harmonic transition-state theory on optB88-vdW//rev-vdW-DF2 run on the reaction Si3H8* → SiH3SiH2SiH2* + H* on Ru/Si-terminated CsCl-type RuSi(110) precovered with 3.1 PF3 per nm², 0.97 nm² cell (remark: the same calculation in rev-vdW-DF2 missed its lab check on clean surfaces' barriers; an adsorbate has partly split; it may split as it lands) finished: 200 °C forward rate constant, log10(k/s⁻¹) = 9.6, 300 °C forward rate constant, log10(k/s⁻¹) = 10.0, 400 °C forward rate constant, log10(k/s⁻¹) = 10.3
HSE06 on r²SCAN geometries run on amorphous oxide with a metal composition of In:Ga:Zn = 2:1:2, Zn atom (bonded to 4 O; 3.93 Å from the defect) at an O vacancy holding one H (charge -1; as H on metal; the missing O was bonded to 2 In and 2 Zn; nearest metals In at 2.0 Å, Zn at 2.0 Å, In at 2.1 Å, Zn at 2.3 Å and Ga at 3.4 Å) (remark: such values missed their lab check; a learned potential made the glass; it may ionize in a larger cell; metals trap two of the electrons, and in HSE06 such forms are almost never as stable as charge +1) finished: C_Q(⁶⁷Zn) = -16.9 MHz
HSE06-D3(BJ)//r²SCAN+rVV10 run on otherwise hydrogen-terminated Ge(001) 2x1 surface, reaction SiH2Cl2(g) → SiH2Cl* + Cl* (dissociative adsorption; SiH2Cl goes to the P atom and Cl to the Ge atom) at the two atoms of one dimer (bare Ge and bare P), 2.56 nm² supercell (remark: not checked against measurements) finished: E_ads before reaction (negative = bound) = -0.57 eV, product energy referenced to the separated reactants = -0.50 eV
LC-ωPBE-D3(BJ)/SMD//B3LYP-D4 run on HF-mediated Al–O bond scission in the Al2O3 model cluster AlCl2(H2O)-OAl(OH)2(H2O) in water, 3 additional explicit water molecules, 1 M etchant, pathway in which the metal first binds the incoming group (remark: this method missed its lab check; the change with temperature is unreliable; the metal has fewer neighbors than in many solids, so may react far more easily than its film; the metal may hold too few waters; ωB97M-V's barriers on metals are below measured ones; forms with a further bridge, which can be much lower, were left out) finished: lg(k/s⁻¹) per bond from Eyring theory at 80 °C and c(etchant) = 1 mol/L = 6.6